Computed values

- rhombohedral HfTaC₂ (hafnium tantalum carbide) [R-3m], substitutional Ti on the Hf site, 1 in 7: PBEsol electronic density of states near the Fermi level (within about 0.4 eV) 0.273 states/eV per atom
- hexagonal Nb-V compound NbV₂ [P6₃/mmc]: SCAN+rVV10 electronic density of states near the Fermi level (within about 0.4 eV) 1.006 states/eV per atom
- WSi3C4 [Fmm2]: LDA electronic density of states near the Fermi level (within about 0.4 eV) 0.505 states/eV per atom
- tetragonal La₂Ir₄RhGe₃ (lanthanum iridium rhodium germanide) [P-4m2], neutral La-on-Ir antisite (site 3 of 3), 30-atom cell: PBEsol electronic density of states near the Fermi level (within about 0.4 eV) 0.574 states/eV per atom